First-principles data

Formula, Space group, Functional, Computed direct gap E_g^dir [eV]
Cd2ZnBe7Te10, "Pmm2, orthorhombic", HSE06, 2.33